Computed values

When Bi₂RbCs₂Cl₉ (P321, trigonal) is calculated with r2SCAN shifted to the HSE06 gap + spin-orbit coupling, the photon energy hν at the 1 per micron onset of direct absorption is 2.98 eV, the calculated optical absorption onset relative to Eg is 0.14 eV, the photon energy hν at the 10 per micron onset of direct absorption is 3.16 eV, the coefficient of direct absorption for 589 nm light is 0.00 per μm and the ideal solar cell efficiency η (thickness L = 0.5 μm, direct absorption) is 4.5 %.

We ran r2SCAN shifted to the HSE06 gap + spin-orbit coupling on Pb₂CN₂Cl₂ (C2/m, monoclinic) and found that its photon energy hν at the 1 per micron onset of direct absorption is 3.23 eV, its calculated optical absorption onset relative to Eg is 0.31 eV, its photon energy hν at the 10 per micron onset of direct absorption is 3.57 eV, its coefficient of direct absorption for 589 nm light is 0.00 per μm and its ideal solar cell efficiency η (thickness L = 0.5 μm, direct absorption) is 3.0 %.

We ran r2SCAN+U shifted to the HSE06 gap on V₃Ca₂O₈ (P6₃, hexagonal) and found that its photon energy hν at the 1 per micron onset of direct absorption is 3.16 eV, its calculated optical absorption onset relative to Eg is 0.11 eV, its photon energy hν at the 10 per micron onset of direct absorption is 4.54 eV, its coefficient of direct absorption for 589 nm light is 0.00 per μm and its ideal solar cell efficiency η (thickness L = 0.5 μm, direct absorption) is 2.9 %.

We ran r2SCAN shifted to the HSE06 gap on CsTa₃O₁₂Se₂ (P3̄m1, trigonal) and found that its photon energy hν at the 1 per micron onset of direct absorption is 4.66 eV, its calculated optical absorption onset relative to Eg is 0.48 eV, its photon energy hν at the 10 per micron onset of direct absorption is 4.84 eV, its coefficient of direct absorption for 589 nm light is 0.00 per μm and its ideal solar cell efficiency η (thickness L = 0.5 μm, direct absorption) is 0.0 %.

When SnAg₂SrBr₆ (R3̄, rhombohedral) is calculated with r2SCAN+rVV10 shifted to the HSE06 gap, the photon energy hν at the 1 per micron onset of direct absorption is 3.74 eV, the calculated optical absorption onset relative to Eg is 0.11 eV, the photon energy hν at the 10 per micron onset of direct absorption is 3.84 eV, the coefficient of direct absorption for 589 nm light is 0.00 per μm and the ideal solar cell efficiency η (thickness L = 0.5 μm, direct absorption) is 0.4 %.

We ran r2SCAN shifted to the HSE06 gap + spin-orbit coupling on Ga₂PbSb₂O₇ (R32, rhombohedral) and found that its photon energy hν at the 1 per micron onset of direct absorption is 4.20 eV, its calculated optical absorption onset relative to Eg is 0.61 eV, its photon energy hν at the 10 per micron onset of direct absorption is 4.36 eV, its coefficient of direct absorption for 589 nm light is 0.00 per μm and its ideal solar cell efficiency η (thickness L = 0.5 μm, direct absorption) is 0.0 %.

We ran r2SCAN+U shifted to the HSE06 gap on CrMn₂Na₂O₆ (C2, monoclinic) and found that its photon energy hν at the 1 per micron onset of direct absorption is 3.10 eV, its calculated optical absorption onset relative to Eg is 0.53 eV, its photon energy hν at the 10 per micron onset of direct absorption is 3.47 eV, its coefficient of direct absorption for 589 nm light is 0.00 per μm and its ideal solar cell efficiency η (thickness L = 0.5 μm, direct absorption) is 2.2 %.

We ran r2SCAN+rVV10 shifted to the HSE06 gap on C₈H₁₂Br₂Se (C2/c, monoclinic) and found that its photon energy hν at the 1 per micron onset of direct absorption is 3.59 eV, its calculated optical absorption onset relative to Eg is 0.07 eV, its photon energy hν at the 10 per micron onset of direct absorption is 4.20 eV, its coefficient of direct absorption for 589 nm light is 0.00 per μm and its ideal solar cell efficiency η (thickness L = 0.5 μm, direct absorption) is 0.9 %.